Simulation summary

Formula & Symmetry & Case & Functional & Remark & Result & experiment \\
\hline
Au3Ag2 & I4/mmm & - & PET-OMAD-S (machine-learned potential) & without LO-TO splitting & top zone-centre optical mode 153 cm-1 & - \\
NaCa$_{3}$Zn$_{2}$ intermetallic & P4mm & on the lattice of SrCa3Zn2 & OFR2 & - & density of states N(E) averaged over approximately E$_{F}$ ± 0.2 eV 0.721 states/eV per atom & - \\
NiSi2 & Fm-3m & -1.5% biaxial strain in the (110) plane & r2SCAN & - & D$_{calc}$ 4.974 g/cm^3; ⟨d$_{NN}$⟩ 2.306 angstrom; shortest Ni nearest-neighbour distance 2.306 angstrom; longest center-to-vertex distance in the Ni coordination polyhedron 2.331 angstrom; lattice strain Δd/d$_{0}$ of the (110) planes 1.319 % & unstrained NiSi2 (Fm-3m): density 4.83 g/cm³ \\
Cu$_{3}$In$_{2}$ intermetallic & P-3m1 & - & WC & - & density of states N(E) averaged over approximately E$_{F}$ ± 0.2 eV 0.243 states/eV per atom & - \\
beta-HfMo2O8 & C2/c & - & PET-MAD-S 1.6 (machine-learned potential) & without LO-TO splitting & top zone-centre optical mode 977 cm-1 & - \\
KAgCaSeS & P-1 & - & r2SCAN & - & ε(0) 9 & - \\
gallium aluminum arsenide GaAl$_{2}$As$_{3}$ & Immm & - & PET-OMAD-S (machine-learned potential) & without LO-TO splitting & top zone-centre optical mode 229 cm-1 & - \\
HfGeSi$_{2}$O$_{8}$ & Immm & - & r2SCAN & - & lowest zone-center optical phonon frequency (negative if imaginary) 51.68 cm-1 & - \\